Formula & Space group & Case & Functional & Remark & a$_{iso}$(²⁷Al) [MHz] & b(²⁷Al) = (A$_{∥}$ − A$_{iso}$)/2 [MHz] \\
\hline
α-Al2O3 & R-3c & Cl on O's site next to F on O's site, charge +1, spin 1/2, about C1 symmetry, nucleus: Al with 4 O at 1.77 to 2.01 Å and 1 Cl at 2.18 Å, 2.56 Å from the atom with the most spin & HSE & this charge is never the stable one; the isotropic part lacks core polarization & 497 & 25.1 \\
wurtzite AlN & P6$_{3}$mc & vacancy–Ge complex (VAl–GeAl), charge +1, spin 3/2, about Cs symmetry, nucleus: Al with 4 N at 1.87 to 1.90 Å, 3.18 Å from the atom with the most spin, mean of 2 alike & DD-PBE0 on HSE06 geometries & the isotropic part lacks core polarization & -9.46 & 0.32 \\
rutile SnO$_{2}$ & P4$_{2}$/mnm & Al–Al complex (AlSn–AlSn), charge -1, spin 1/2, about Cs symmetry, nucleus: Al with 6 O at 1.87 to 2.16 Å, part of the defect, 2.16 Å from the atom with the most spin & PBEsol on HSE06 geometries & the isotropic part lacks core polarization & -12.4 & 0.44 \\